## acid hydrolysis of the Ta–O bond in the Ta2O5 cluster model TaO(OH)2-OTaO(OH)2 by aqueous H3O⁺, microsolvated by 4 additional H2O, c(etchant) = 1 mol/L, bond hydrolysis
r2SCAN-D4/SMD//B3LYP-D4 results
remark: this method missed its lab check; the change with temperature is unreliable; the metal has fewer neighbors than in many solids, so may react far more easily than its film; the metal may hold too few waters; ωB97M-V's barriers on metals are below measured ones; forms with a further bridge, which can be much lower, were left out
decadic logarithm of the Eyring–Polanyi rate per bond in s⁻¹ at 80 °C with etchant at 1 mol dm⁻³: 3.2
decadic logarithm of the Eyring–Polanyi rate per bond in s⁻¹ at 160 °C with etchant at 1 mol dm⁻³: 5.0

## gas-phase reaction Sn(O)H⁻ → SnO + H⁻
ωB97M-V//ωB97X-D3(BJ) results
remark: not checked against measurements
ΔE_diss(0 K): 2.35 eV

## amorphous In-Ga-Zn oxide (In:Ga:Zn = 4:1:1), O atom (bonded to 4 In at 2.09 to 2.26 Å), defect-free, quenched sample 3
LAK on r2SCAN geometries results
remark: such values missed their lab check; a learned potential made the glass
C_Q (e²qQ/h) of ¹⁷O: 2.24 MHz

## Ru2Al3 [#139], one F atom captured by the Ru monovacancy, F at a site neighboring 5 Al
r2SCAN meta-GGA results
remark: not checked against measurements
ZPE-uncorrected E_bind(F_i–vacancy) with attraction taken as positive: 3.15 eV
interstitial F–vacancy binding energy including zero-point energy (positive = attractive): 3.16 eV

## Ti_Al at the Σ5 (310)[001] STGB of CsCl-type NiAl, most open Al substitutional site, solute coverage 1/0.78 nm⁻²
r2SCAN meta-GGA results
remark: not checked against measurements
impurity segregation energy with respect to a substitutional lattice site in bulk NiAl (negative if bound): -0.08 eV

## amorphous indium gallium zinc oxide with an atomic ratio of In:Ga:Zn = 4:2:3, In atom (neighbours O at 2.07, 2.17, 2.18, 2.23, 2.26 and 2.35 Å; nearest metal Zn at 3.17 Å; 2.71 Å from the defect) at interstitial H (charge +1; as a hydroxyl; nearest metals In at 2.6 Å, In at 2.6 Å, In at 2.7 Å, Ga at 2.8 Å and In at 3.0 Å)
r2SCAN ΔSCF results
remark: not checked against measurements; a learned potential made the glass; without the cell's charged background, about 0.2 eV higher per unit of positive charge
In 3d core-level binding energy shift relative to the In average in the defect-free film: 0.26 eV

## aqueous conversion of [Cu(NH2OH)2(H2O)]⁺ (T-shaped, singlet, ligand bound by 2 amine N, protonated at O on N ×2) to [Cu(NH2OH)2(H2O)2]⁺ (seesaw, singlet, ligand bound by 2 amine N, protonated at O on N ×2), balanced by liquid water; ligand, in any protonation state: hydroxylamine
ωB97M-V/SMD//B3LYP-D4 with no outer waters results
remark: not checked against measurements
standard Gibbs energy change at 25 °C: 16.8 kJ/mol

## gas-phase dissociation CH2NHMe → CH3NHCH + H, parent molecule: methylaminomethyl radical
CCSD(T)//ωB97X-D3(BJ) results
remark: not checked against measurements
energy required to break the bond at T = 0 K: 2.96 eV